First-principles data

diamond cubic Si (Fd-3m), Se on Si's site next to Te on Si's site, in its lowest form at each charge | hybrid DFT (HSE06) | transition level above valence band (+2/+1): 0.76 eV | pressure coefficient of the transition level's height above the valence band (+2/+1): -7 meV/GPa | pressure coefficient of the transition level's depth below the conduction band (+2/+1): -11 meV/GPa
2H-WS$_{2}$, gold incorporated on the tungsten sublattice | DD-RSH-CAM (remark: spin-orbit coupling matters here, and is left out; less sure for a partly filled d or f shell; a charge may not be stable) | transition level above valence band (+1/0): 0.24 eV | transition level below conduction band (+1/0): 1.38 eV